Calculated properties

[PET-MAD (a learned potential)] elementary diffusion step of P across the O–Ge–O unit, with Si(IV) replaced by Ge, at the SiO2-on-Si(001) boundary (structural model A, around site 32, 167° and 165° Si–O–Si bridges): energy change in the hop = 0.210 eV, migration barrier = 0.56 eV
[the mean of r2SCAN and BEEF-vdW] O/Os(1 ML)/Ru/Os(0001) system: O adsorption energy from 1/2 to 1 ML = -1.50 eV, energy of swapping the top two layers under oxygen = -0.13 eV/atom